Simulation summary

Q: What does HSE06-D3(BJ)//r2SCAN+rVV10 give for the reaction O-H* + O-Hf(MeCp)2(OMe)* → (O)2Hf(MeCp)2* + MeOH (later ligand exchange; following O-H* + Hf(MeCp)2Me(OMe) → O-Hf(MeCp)2(OMe)* + CH4; the grafted Hf is bonded to one O of the surface) on non-crystalline SiO2 with 4.1 surface OH per nm² (slab model with a 1.45 nm² lateral cell) (remark: r2SCAN+rVV10 missed its lab check on barriers; one patch of a glass that a learned potential made)?
A: The activation barrier is 0.95 eV, the reverse barrier (from the adsorbed products) is 0.26 eV and the overall barrier (largest rise from any state to a later one, desorption included) is 1.00 eV.

Q: What does RPBE//r2SCAN+rVV10 give for the reaction Si-H* + MgCp2 → Si-Mg(C5H5)* + CpH (ligand exchange on a hydrogen-ended surface) on Si(100)-2×1 with both atoms of every dimer capped by a single H (slab model with a 1.18 nm² lateral cell) (remark: not checked against measurements)?
A: The activation barrier (from the adsorbed state) is 1.51 eV, the transition-state energy (relative to the separated reactants) is 1.87 eV, the reverse barrier (from the adsorbed products) is 0.76 eV and the overall barrier (largest rise from any state to a later one, desorption included) is 1.87 eV.